DFT results

crystal; space group; functional; result
Ni9Ga2As; P4/mmm; DFT (r2SCAN); "states at the Fermi level per eV per atom of its element (Ni 3d) 0.57; states at the Fermi level per eV per atom of its element (Ga 4s) 0.047; states at the Fermi level per eV per atom of its element (Ga 4p) 0.083; states at the Fermi level per eV per atom of its element (As 4s) 0.006; states at the Fermi level per eV per atom of its element (As 4p) 0.11"
Sc4RuCu; P4/mmm; DFT (r2SCAN); "states at the Fermi level per eV per atom of its element (Sc 3d) 0.60; states at the Fermi level per eV per atom of its element (Ru 4d) 0.10; states at the Fermi level per eV per atom of its element (Cu 3d) 0.16"
Ni2AuGa2; P4/mbm, no. 127; DFT (r2SCAN); "states at the Fermi level per eV per atom of its element (Ni 3d) 0.57; states at the Fermi level per eV per atom of its element (Au 5d) 0.077; states at the Fermi level per eV per atom of its element (Ga 4s) 0.037; states at the Fermi level per eV per atom of its element (Ga 4p) 0.26"
Ni5Cu; Amm2; DFT (r2SCAN); "states at the Fermi level per eV per atom of its element (Ni 3d) 1.35; states at the Fermi level per eV per atom of its element (Cu 3d) 0.20"
Y4CuIn; P21/m; DFT (r2SCAN); "states at the Fermi level per eV per atom of its element (Y 4d) 0.78; states at the Fermi level per eV per atom of its element (Cu 3d) 0.082; states at the Fermi level per eV per atom of its element (In 5s) 0.020; states at the Fermi level per eV per atom of its element (In 5p) 0.32"
La2IrB10; Pbam, no. 55; DFT (r2SCAN); "states at the Fermi level per eV per atom of its element (La 5d) 0.35; states at the Fermi level per eV per atom of its element (La 4f) 0.082; states at the Fermi level per eV per atom of its element (Ir 5d) 0.29; states at the Fermi level per eV per atom of its element (B 2p) 0.081"
Zr3NbAl8; R3m, no. 160; DFT (r2SCAN); "states at the Fermi level per eV per atom of its element (Zr 4d) 0.86; states at the Fermi level per eV per atom of its element (Nb 4d) 1.12; states at the Fermi level per eV per atom of its element (Al 3p) 0.095"
Li4AlTcO6; C2; DFT (r2SCAN); "states at the Fermi level per eV per atom of its element (Al 3p) 0.002; states at the Fermi level per eV per atom of its element (Tc 4d) 0.25; states at the Fermi level per eV per atom of its element (O 2p) 0.033"
Ca2Au7Zn2; C2/m, no. 12; DFT (r2SCAN); "states at the Fermi level per eV per atom of its element (Ca 3d) 0.36; states at the Fermi level per eV per atom of its element (Au 5d) 0.066; states at the Fermi level per eV per atom of its element (Zn 3d) 0.008"
Zr2Ni14Si3; R-3m, no. 166; DFT (r2SCAN); "states at the Fermi level per eV per atom of its element (Zr 4d) 0.62; states at the Fermi level per eV per atom of its element (Ni 3d) 0.70; states at the Fermi level per eV per atom of its element (Si 3p) 0.32"
USbTe; P4/nmm; r²SCAN+rVV10; "states at the Fermi level per eV per atom of its element (U 6d) 0.14; states at the Fermi level per eV per atom of its element (U 5f) 1.37; states at the Fermi level per eV per atom of its element (Sb 5s) 0.040; states at the Fermi level per eV per atom of its element (Sb 5p) 0.25; states at the Fermi level per eV per atom of its element (Te 5s) 0.002; states at the Fermi level per eV per atom of its element (Te 5p) 0.063"
Y2AgHg; Fm-3m, no. 225; DFT (r2SCAN); "states at the Fermi level per eV per atom of its element (Y 4d) 1.00; states at the Fermi level per eV per atom of its element (Ag 4d) 0.080; states at the Fermi level per eV per atom of its element (Hg 5d) 0.026"
Ti6AuGa5; Immm, no. 71; DFT (r2SCAN); "states at the Fermi level per eV per atom of its element (Ti 3d) 0.72; states at the Fermi level per eV per atom of its element (Au 5d) 0.11; states at the Fermi level per eV per atom of its element (Ga 4s) 0.012; states at the Fermi level per eV per atom of its element (Ga 4p) 0.14"
CsCu4Se3; P4/mmm; DFT (r2SCAN); "states at the Fermi level per eV per atom of its element (Cu 3d) 0.41; states at the Fermi level per eV per atom of its element (Se 4p) 0.61"
Co3GeN; Cmcm; DFT (r2SCAN); "states at the Fermi level per eV per atom of its element (Co 3d) 0.38; states at the Fermi level per eV per atom of its element (Ge 4s) 0.010; states at the Fermi level per eV per atom of its element (Ge 4p) 0.050; states at the Fermi level per eV per atom of its element (N 2p) 0.16"
CuMgIn2Te4; I-42m, no. 121; r²SCAN+rVV10; "states at the Fermi level per eV per atom of its element (Cu 3d) 0.070; states at the Fermi level per eV per atom of its element (In 5s) 0.49; states at the Fermi level per eV per atom of its element (In 5p) 0.15; states at the Fermi level per eV per atom of its element (Te 5s) 0.044; states at the Fermi level per eV per atom of its element (Te 5p) 0.30"